First-principles data

Within optB88-vdW//rev-vdW-DF2, the reaction AlHCl2* → AlCl2* + H* on Co(0001) (remark: the same calculation in rev-vdW-DF2 missed its lab check; no saddle, as the path falls straight to the products; the top lies below the separated reactants or products) is found to have a barrier along the proposed path, relative to the gas-phase reactant of -1.78 eV.